Calculated properties

Formula & Symmetry & Case & Functional & Remark & Surface energy [J/m2] \\
\hline
Ag$_{5}$F$_{6}$ & C2/m, No. 12 & (010) surface plane, 4.9 Å film & PBEsol & - & 0.66 \\
InNiSb & F$\bar{4}$3m, No. 216 & (110) surface plane, 4.4 Å film & r2SCAN & - & 0.75 \\
RuIn$_{3}$ & P4$_{2}$/mnm, No. 136 & (100) surface plane, 14.0 Å film & HSE06 & doubtful: it includes the strain energy of another functional's geometry & 1.63 \\
Sr2Sb2Te & I4/mmm & (101) surface, 4.2 Å film & r2SCAN+SOC & - & 0.36 \\
MnNi$_{2}$Ga$_{3}$ & P4/mmm, No. 123 & (110) surface plane, 3.9 Å film & r2SCAN & - & 1.23 \\
TaMoNiAl & F$\bar{4}$3m, No. 216 & (110) surface plane, 8.7 Å film & HSE06 & doubtful: it includes the strain energy of another functional's geometry & 2.42 \\
VP$_{4}$ & C2/c, No. 15 & (001) surface plane, 8.1 Å film & r2SCAN+rVV10 & doubtful: it includes the strain energy of another functional's geometry & 1.22 \\
WAg & Cmme & (010) surface, 8.9 Å film & r2SCAN+D3(BJ)-ATM & doubtful: it includes the strain energy of another functional's geometry & 2.11 \\